According to r2SCAN meta-GGA, interstitial oxygen in 4H-carborundum (4H polytype, charge 0, on the C site with 4 Si at 1.88 to 1.90 Å, atom: O with 1 C at 1.41 Å and 2 Si at 1.59 to 2.00 Å, part of the defect) has a ground-state partial charge on oxygen from Bader analysis of -1.47 e.
According to rev-vdW-DF2, the band of the symmetric B-Cl stretch of Cl bonded to B and Ru (mixed with the motion of the slab's own bonds; skeletal bend at Ru bonded to B, Cl and 9 Ru; one mode per cell) at the reacting site after the step BCl3 → BCl2* + Cl* on bare Ru(0001) (1.0 nm² cell) (remark: the product may have lower forms) has a mean bond length ⟨r⟩ of the stretching bonds of 1.883 angstrom.
According to CCSD(T)//PBE0-D3(BJ), the gas-phase reaction MgBr2 + NH3 → MgBr(NH2) + HBr (remark: not checked against measurements) has a heat of reaction at 298 K (ΔH, negative if exothermic) of 134.2 kJ/mol.
At the HSE06 hybrid DFT level, nitrogen incorporated on the oxygen sublattice in ZnO (zinc monoxide) (charge +1, spin 1, about C1 symmetry, nucleus: Zn with 3 O at 1.92 Å and 1 N at 2.19 Å, 2.19 Å from the atom with the most spin, mean of 2 alike) (remark: this charge is never the stable one; the isotropic part lacks core polarization) shows a ⁶⁷Zn A-tensor principal value closest to zero of -16.3 MHz, an intermediate-magnitude principal value of the ⁶⁷Zn hyperfine tensor of -28.9 MHz and a ⁶⁷Zn HFC tensor eigenvalue of greatest magnitude of -29.4 MHz.
According to HSE06 on r2SCAN geometries, vacancy-mediated copper diffusion in trigonal V<sub>2</sub>N (divanadium nitride) (P-31m, no. 162) (occupying the V lattice site, associated with a missing V atom) (remark: not checked against measurements; a hybrid on so coarse a k-mesh is unreliable in a metal; activation energies built on it missed their lab check) has an E<sub>m</sub> in the (001) plane of 0.94 eV.
According to ωB97M-V//r2SCAN+rVV10, SiF<sub>4</sub> on NH<sub>2</sub>/H-terminated Si(100)-(2×1), one of each per dimer, with the NH<sub>2</sub> groups all on one side of the dimer row (molecular adsorption, coverage 0.85 nm⁻²) (remark: not checked against measurements) has an adsorption energy (negative if bound) of -0.67 eV.
At the B2GP-PLYP-D3(BJ)//ωB97X-D3(BJ) level, the gas-phase dissociative ionization e⁻ + Mo(OH) → Mo + OH⁺ + 2 e⁻ (remark: not checked against measurements) shows a 0 K thermochemical threshold energy of 16.58 eV.
At the DFT-LDA level, Ca and Zr co-doped wurtzite AlN (16.7% and 16.7% of cation sites, respectively) ((0001) layer biaxially strained by -2%, one Al<sub>32</sub>Ca<sub>8</sub>Zr<sub>8</sub>N<sub>48</sub> quasirandom cell, no configurational averaging) (remark: not checked against measurements) shows a cell length a of 3.219 angstrom and a lattice constant c of 5.200 angstrom.
According to LAK on r2SCAN geometries, a Zn atom (neighbours O at 1.97, 1.99 and 2.01 Å; H at 1.67 Å; nearest metal Zn at 3.00 Å; 1.67 Å from the defect) at interstitial H (charge 0; as H on metal; nearest metals Zn at 1.7 Å, Zn at 1.7 Å, In at 2.8 Å, Zn at 3.0 Å and In at 3.0 Å) in amorphous In-Zn-O with In:Zn = 1:5 (remark: a learned potential made the glass; the structure isn't a minimum in HSE06; the isotropic part lacks core polarization; this form is never the stable one in HSE06) has an a<sub>iso</sub>(⁶⁷Zn) of -18.1 MHz, a smallest-magnitude principal component of the zinc-67 hyperfine interaction of -11.2 MHz, a ⁶⁷Zn hyperfine principal value (intermediate in magnitude) of -18.2 MHz and a ⁶⁷Zn hyperfine tensor eigenvalue of greatest magnitude of -24.8 MHz.
According to r2SCAN meta-GGA, a free-standing 0.56 nm thick (10-10) film of hexagonal Pd<sub>2</sub>Si (dipalladium silicide) (P-62m, no. 189) (slab of 7 atomic planes cleaved to leave Pd 0.34 Å above the underlying Si plane on each face, conduction along [0001] at 300 K) (remark: not checked against measurements) has a ballistic conductance normalised to width of 3.01 G₀/nm, a ballistic conductance per unit area of 0.416 ×10¹⁵ S/m², a ballistic conductance per unit area relative to bulk of 0.886 and a conductivity relative to bulk at the same constant relaxation time of 0.531.
At the r2SCAN+rVV10 level, the reaction CH3* + H* → CH4(g) (recombinative desorption) at the two atoms of the upper terrace's last dimer (Ge-CH3 and Ge-H) on otherwise clean silicon (001) surface with (2×1) terraces separated by rebonded SB steps (surface cell area 4.73 nm²) (remark: other bonds change too; the steps were kept buckled, though a level form with spins is lower in some methods; the surface rearranged as it relaxed) shows a transition-state interatomic distance of the C–H bond made in the reaction of 1.51 angstrom, a transition-state interatomic distance of the Ge–C bond broken in the reaction of 2.20 angstrom, a transition-state interatomic distance of the Ge–H bond broken in the reaction of 1.92 angstrom and a lower bound on the imaginary vibrational wavenumber of the transition state of 1267 cm-1.
According to r2SCAN+rVV10, hydroxylated anatase TiO<sub>2</sub>(001) (4.7 nm⁻² terminal OH) with 3.1 nm⁻² adsorbed HCl (surface unit cell of 1.28 nm²) has a HOMO level of the slab relative to vacuum of -7.60 eV and a LUMO level of the slab relative to vacuum of -5.32 eV.
According to scalar-relativistic ωB97M-V, an isolated pair of neutral Y and I atoms (lowest electronic state found, head-on collision, by centre-of-mass energy) (remark: not checked against measurements) has a minimum internuclear distance at a collision energy of 1000 eV of 0.704 angstrom and a minimum internuclear distance at a collision energy of 3000 eV of 0.4982 angstrom.
At the r2SCAN+rVV10 level, an unsupported 8-cation-layer (001) slab cleaved from ferroelectric o-HfO<sub>2</sub> (Pca21) (bulk P ∥ c, 2 H<sub>2</sub>O/face taken up in a 26 Å² cell, P+ and P− faces as cut) (remark: not checked against measurements; the film left that phase as it relaxed, and what it became depends on the search) shows an effective coordination number in cation layer 1, counted from the positively polarized surface of 6.7, an effective coordination number in cation layer 2, counted from the positively polarized surface of 6.7, an effective coordination number in cation layer 3, counted from the positively polarized surface of 6.7, an effective coordination number in cation layer 4, counted from the positively polarized surface of 6.8, an effective coordination number in cation layer 5, counted from the positively polarized surface of 6.8 and an effective coordination number in cation layer 6, counted from the positively polarized surface of 6.8.
According to LAK + Boltzmann transport with a constant relaxation time, orthorhombic LaPd (Cmcm, no. 63) (r²SCAN geometry, a < c < b setting) (remark: the same calculation in r2SCAN missed its lab check on Hall coefficients for a constant mean free path) has an ordinary low-field Hall coefficient R<sub>H</sub> for B ∥ a at 295 K (negative for electrons) of -1.48 ×10⁻¹⁰ m³/C, a low-field Hall coefficient R<sub>0</sub> for H ∥ b at T = 295 K of 0.524 ×10⁻¹⁰ m³/C, an ordinary weak-field Hall coefficient at 295 K with the field along the c axis (negative for electron-like carriers) of -0.391 ×10⁻¹⁰ m³/C and a directionally averaged low-field Hall coefficient R<sub>0</sub> at T = 295 K of -0.450 ×10⁻¹⁰ m³/C.
At the r2SCAN-D4//ωB97X-D3(BJ) level, the gas-phase dissociative ionization e⁻ + ZnCl(hmds) → Zn(hmds)⁺ + Cl + 2 e⁻ (hmds: bis(trimethylsilyl)amido) (remark: not checked against measurements) shows a 0 K thermochemical threshold energy of 11.89 eV.
At the PBEsol + transition-state theory with r2SCAN vibrations level, hexagonal NbSi<sub>2</sub> (niobium disilicide) (P6<sub>2</sub>22, no. 180) (0.2 atomic percent excess niobium) (remark: the same calculation in r2SCAN missed its lab check on diffusion in compounds; a lower path may exist) shows an activation energy for net-transport (non-tracer) diffusion of whole formula units in the basal plane at 300 °C of 2.11 eV, a base-10 logarithm of the in-plane (basal) formula-unit diffusion coefficient for net, non-tracer transport, in cm²/s, at 100 °C of -34.1, a base-10 logarithm of the in-plane (basal) formula-unit diffusion coefficient for net, non-tracer transport, in cm²/s, at 300 °C of -23.9 and a base-10 logarithm of the in-plane (basal) formula-unit diffusion coefficient for net, non-tracer transport, in cm²/s, at 400 °C of -21.2.
According to B2GP-PLYP-D3(BJ)//ωB97X-D3(BJ), H⁻ production by DEA to gas-phase MoH<sub>2</sub>F<sub>4</sub> with MoHF<sub>4</sub> as the neutral fragment (remark: not checked against measurements) has a 0 K thermochemical threshold energy of 0.99 eV.
According to r2SCAN-D4//ωB97X-D3(BJ), gaseous WBr4 (name: tungsten tetrabromide) (remark: not checked against measurements) has a vertical ionization potential of 7.80 eV, an AIE of 7.67 eV, an EA_v of 1.60 eV, an EA_adiab of 2.09 eV and a vertical detachment energy of the anion of 2.57 eV.
At the HSE06 on r2SCAN geometries level, an O atom (bonded to 1 In, 1 Ga and 1 Zn at 1.91 to 2.05 Å) in low-density amorphous InGaZnO<sub>4</sub> (4.75 g/cm³) (quenched, defect-free, sample ID 7) (remark: such values missed their lab check; a learned potential made the glass) shows a ¹⁷O quadrupole coupling constant (C_Q) of 5.38 MHz.
According to optB88-vdW//rev-vdW-DF2, the reaction Rh(CH<sub>2</sub>CHCH<sub>2</sub>)(CO)<sub>2</sub>* → Rh(CH<sub>2</sub>CHCH<sub>2</sub>)(CO)* + CO* on Si-terminated MnP-type RhSi(011) (axes b < a < c) (remark: this method puts whole depositions too far uphill) has a Δ<sub>r</sub>E for separately adsorbed species of -0.30 eV.
According to DFT (PBEsol), randomly placed B atoms on Si sites in tetragonal WSi<sub>2</sub> (tungsten silicide) (I4/mmm, no. 139) (9% of Si sites, equivalent to 5.8 per 100 total lattice sites) has a density ρ of 10.1 g/cm3 and a (V − V<sub>perfect</sub>)/V<sub>perfect</sub> at equal number of lattice sites (uncertainty ≥ 0.5 pp) of -2.4 %.
According to r2SCAN+rVV10, a single Au atom adsorbed on a free-standing 1H-MoS<sub>2</sub> monolayer containing one substitutional Nb at one Mo site (remark: not checked against measurements) has an out-of-plane migration barrier through the layer from the landing site of 6.16 eV.
At the r2SCAN meta-GGA level, oxygen-vacancy–hydrogen complex near the amorphous SiO<sub>2</sub>/amorphous InGaZnO<sub>4</sub> interface (model no. 2) (0.4 Å into the a-SiO<sub>2</sub> from interface 1) (remark: one site in one model; includes a wider rearrangement of the stack; not checked against measurements) shows a H binding energy at fixed charge state q = +1 (free-atom reference, positive = bound) of 3.92 eV, a H binding energy at fixed charge state q = 0 (free-atom reference, positive = bound) of 1.03 eV and a H binding energy with E<sub>F</sub> at the conduction band edge of a-InGaZnO<sub>4</sub> (free-atom reference, positive = bound) of 3.04 eV.